First-principles data

Task: estimate the rev-vdW-DF2//r2SCAN+rVV10 result for the reaction O-H* + Hf(NO3)4 → O-Hf(NO3)3* + HNO3 on SiOCH, modeled as methylated amorphous SiO<sub>2</sub> with 2.8 Si-CH<sub>3</sub> and 1.4 OH per nm² (slab cell with a surface area of 1.45 nm²) (remark: not checked against measurements; one patch of a glass that a learned potential made; other bonds change too; the product isn't quite the equation's; the slab may have a lower form).
Answer: reaction energy (from the separated reactants to the separated products) -0.17 eV

Task: estimate the r2SCAN-D4//ωB97X-D3(BJ) result for the gas-phase electron-impact dissociative ionization C<sub>5</sub>F<sub>10</sub>O + e⁻ → CF<sub>3</sub>⁺ + CF<sub>3</sub>CFC(O)CF<sub>3</sub> + 2e⁻ (parent molecule: perfluoro(3-methyl-2-butanone)).
Answer: thermochemical threshold energy at 0 K 12.10 eV

Task: estimate the rev-vdW-DF2 result for loss of one Cl atom from adsorbed RuCl<sub>2</sub> to the surface, forming RuCl* and Cl*, on Al-terminated RuAl(100) (remark: this method missed its lab check).
Answer: activation barrier from the adsorbed reactant 0.31 eV

Task: estimate the ωB97M-V//ωB97X-D3(BJ) result for gaseous MnMe(CO)3 (name: tricarbonyl(methyl)manganese) (remark: not checked against measurements; a ground state's spin is unsure).
Answer: vertical ionization energy 8.29 eV

Q: What does HSE06-D3(BJ)//r2SCAN+rVV10 give for the reaction Mg(C5H5)2(g) → MgC5H5* + C5H5* (dissociative adsorption; MgC5H5 goes to the Ga atom and C5H5 to the N atom) at two top atoms that surface each other across a trough (bare Ga and bare N) on clean GaN(11-20) surface (lateral cell area of 1.14 nm²) (remark: not checked against measurements; one fragment hasn't reached its own site)?
A: The reaction energy (from the separated reactants to the product) is -0.97 eV.

Q: What does r2SCAN+rVV10 give for tetrakis(tert-butoxo)hafnium adsorbed on a full inhibitor layer of butylphosphonic acid (bound by BuPO3H2 + OH* → PC4H10O3* + H2O; 3.3 per nm²), less one molecule per cell, on amorphous HfO<sub>2</sub> with 6.7 OH/nm² (slab cell with a surface area of 1.19 nm²) (remark: crowded by its periodic images; one patch of a glass that a learned potential made)?
A: The shortest distance from the molecule's O to an inhibitor's H is 1.83 Å, the height of the precursor's Hf above the undisturbed layer's top heavy atom is 0.3 Å and the net Bader charge of the adsorbed molecule is 0.05 e.

Q: What does PBEsol ΔSCF on HSE06 geometries give for a Si atom (bonded to 4 O at 1.63 to 1.64 Å; 5.5 Å into the amorphous SiO2 from the interface) in a stack of amorphous InGaZnO<sub>4</sub> with an amorphous SiO<sub>2</sub> overlayer (model #2) (remark: atoms' shifts narrowly missed their lab check; one small model of the interface; the frozen core made Si's shifts 12% too large in test molecules)?
A: The core-level Si 2p binding-energy shift (relative to the mean line inside the amorphous SiO2) is -0.03 eV, the initial-state part of the Si 2p shift (relative to the mean line inside the amorphous SiO2) is 0.00 eV and the final-state (screening) part of the Si 2p shift (relative to the mean line inside the amorphous SiO2) is -0.03 eV.

Task: estimate the B2GP-PLYP-D3(BJ)//ωB97X-D3(BJ) result for the gas-phase dissociative electron attachment e⁻ + Ir(OMe)3 → Ir(OMe)2 + OCH3⁻ (remark: not checked against measurements; a ground state's spin is unsure).
Answer: thermochemical threshold energy at 0 K 1.33 eV

Task: estimate the scalar-relativistic LDA result for the isolated neutral Zr–Tc diatomic system (lowest state found, referenced to the free atoms) (remark: not checked against measurements).
Answer: interaction energy (0.3 Å apart) 10305.2 eV, interaction energy (0.35 Å apart) 6978.9 eV, interaction energy (0.4 Å apart) 4965.9 eV, interaction energy (0.45 Å apart) 3485.2 eV, interaction energy (0.5 Å apart) 2498.6 eV and interaction energy (0.6 Å apart) 1394.9 eV

Q: What does r2SCAN give for an O atom (bonded to 1 In, 1 Ga and 1 Zn; 3.57 Å from the defect) at interstitial H (charge +1; as a hydroxyl; nearest metals Zn at 2.3 Å, In at 2.7 Å, In at 2.7 Å, In at 2.8 Å and Zn at 3.0 Å) in InGaZnO<sub>4</sub> quenched into the amorphous state at 3 K ps⁻¹ (remark: not checked against measurements; a learned potential made the glass; without the cell's charged background, about 0.2 eV higher per unit of positive charge; with the core hole its sign may differ)?
A: The initial-state O 1s binding-energy shift (relative to its element's mean in the defect-free film) is 0.01 eV and the initial-state O 1s binding-energy shift (relative to the same atom without the defect) is 0.53 eV.

Q: What does PBEsol on r2SCAN+rVV10 geometries give for perovskite SrTiO<sub>3</sub> with 1 Mg substituting for Ti and 1 O vacancy per 4 formula units (unstressed, most stable arrangement identified, Pm space group, pseudo-cubic notation with a ≤ b ≤ c) (remark: not checked against measurements)?
A: The mean Born effective charge of Mg along a is 2.65 e, the mean Born effective charge of Mg along b is 2.76 e, the mean Born effective charge of Mg along c is 2.01 e, the mean Born effective charge of O along a is -2.80 e, the mean Born effective charge of O along b is -2.77 e and the mean Born effective charge of O along c is -2.65 e.

Q: What does rev-vdW-DF2 give for OH/t-WSi<sub>2</sub>(112), Si-terminated surface (lateral cell area: 1.24 nm²) (remark: not checked against measurements)?
A: The mean formation energy per adsorbate (0.8 per nm², against H2O(g) and H2(g)) is -1.39 eV, the mean formation energy per adsorbate (2.4 per nm², against H2O(g) and H2(g)) is -1.38 eV and the mean formation energy per adsorbate (4.8 per nm², against H2O(g) and H2(g)) is -1.35 eV.